{"formula": "5-layer stack of H-MoTe2 in AbA CaC BcB CaC AbA stacking", "case": "atomic planes listed from the bottom, A/B/C for anions and a/b/c for cations", "xc": "HSE06 on r2SCAN+rVV10 geometries", "remark": "not checked against measurements", "energy of the valence band top at the Gamma point measured from the vacuum level above [eV]": -5.200, "layer 1 contribution to the VBM (layers counted from the bottom) [%]": 9, "layer 2 contribution to the VBM (layers counted from the bottom) [%]": 27, "layer 3 contribution to the VBM (layers counted from the bottom) [%]": 28, "layer 4 contribution to the VBM (layers counted from the bottom) [%]": 27, "layer 5 contribution to the VBM (layers counted from the bottom) [%]": 9}
{"formula": "a bilayer of WSiGeN4 (N-Si-N-W-N-Ge-N from the bottom) in AbBcBbA BcCaCcB stacking", "case": "sites lettered from the bottom, anions in capitals", "xc": "optB86b-vdW", "remark": "not checked against measurements", "vacuum-aligned VBM (upper-side vacuum) [eV]": -5.670, "vacuum-aligned CBM (top-side vacuum reference) [eV]": -4.391}
{"formula": "an NbOI2-type monolayer of TaOFCl (Cl and F on alternate bridges, with the metals paired across Cl)", "case": "relaxed from a polar start", "xc": "DFT (r2SCAN)", "remark": "not checked against measurements; it has no polar well", "vacuum-aligned VBM (upper-side vacuum) [eV]": -5.531, "vacuum-aligned CBM (top-side vacuum reference) [eV]": -4.524}
{"formula": "PtSSe-on-PtS2 bilayer, AbC BcA stacked, with the PtSSe layer ordered Se-Pt-S upward", "case": "bottom-up stacking notation, uppercase anions, strained into a commensurate 1×1 cell", "xc": "rev-vdW-DF2", "remark": "not checked against measurements", "vacuum-aligned VBM (upper-side vacuum) [eV]": -6.444, "vacuum-aligned CBM (top-side vacuum reference) [eV]": -5.435}